{"formula": "Y3Pt2P2", "sg": "R-3m, #166", "xc": "r²SCAN+rVV10", "max. atomic moment [Bohr magnetons]": 0.11, "magnetic polarization J [T]": 0.00, "absolute DOS spin polarization at E_F [%]": 0.0, "magnetic energy difference ΔE = E_other − E_FM (lowest-energy other order) [meV per magnetic atom]": -5}
{"formula": "Sr10Mn7Re8O44", "sg": "P-3, #147", "xc": "r²SCAN+U", "remark": "the magnetic order is undecided", "max. atomic moment [Bohr magnetons]": 4.22, "magnetic polarization J [T]": 0.08, "absolute DOS spin polarization at E_F [%]": 100}